Computed values

Crystal & Theory & Remark & Result \\
\hline
B diffusion along the Σ7 (321)[-111] symmetric tilt grain boundary in bcc W & DFT-r2SCAN & this method missed its lab check & migration activation energy E$_m$ of the B interstitial along [$\bar{1}$11] 0.89 eV; migration activation energy E$_m$ of the B interstitial along [1$\bar{4}$5] 4.52 eV \\
grain boundary diffusion of B along the Σ5 (210)[001] symmetric tilt grain boundary in fcc Cu & DFT-r2SCAN & this method missed its lab check & migration activation energy E$_m$ of the B interstitial along [001] 1.02 eV \\